hydrolysis of SiH(OH)₂–GeH₃ (a cluster mimicking SiGe) at the Si–Ge bond promoted by H₃PO₄(aq), associative attack at 1 molar etchant, with 3 more water molecules included explicitly by ωB97M-V/SMD//B3LYP-D4 (remark: this method missed its lab check) → electronic energy of the entrance-channel complex relative to the separated-reactant asymptote -43.5 kJ mol⁻¹, electronic energy of TS1 (Si–O bond formation and H transfer) relative to the separated reactants 23.0 kJ mol⁻¹, first-intermediate (adduct) electronic energy relative to the free reactants 18.8 kJ mol⁻¹, electronic energy of the second saddle point (Si-Ge breaking) relative to the separated-reactant asymptote 27.2 kJ mol⁻¹, relative electronic energy of the second intermediate (bond cleaved, new group at the center, separated reactants set to zero) 4.3 kJ mol⁻¹, E_elec(TS3, H transfer) − ΣE_elec(isolated reactants) 9.5 kJ mol⁻¹
bare α-Al2O3(0001), surface Al atom (bonded to 3 O, and to F of the adsorbate; 0.3 Å above the adsorbate-free surface's top heavy atom; Al-O 1.71 to 1.74 Å, Al-adsorbate F 1.78 Å) beside intact adsorbed SF4, coverage 0.73 per nm² by r²SCAN ΔSCF on r²SCAN+rVV10 geometries (remark: its lab check passed, but had no case like this; partly dissociated, with a bond stretched by over 18%; at best metastable, as a reacted form is lower) → XPS chemical shift of Al 2p3/2 from the substrate component -0.05 eV, initial-state component of the Al 2p3/2 binding energy shift with respect to the substrate line -0.53 eV, core-hole screening contribution to the Al 2p3/2 BE shift relative to the substrate signal 0.48 eV